Calculated properties

crystal; symmetry; functional; wavelength of the dip in reflectivity [nm]; R_min at the reflectivity dip [%]
Mg3IrAg2; Cmmm; r²SCAN; 420; 56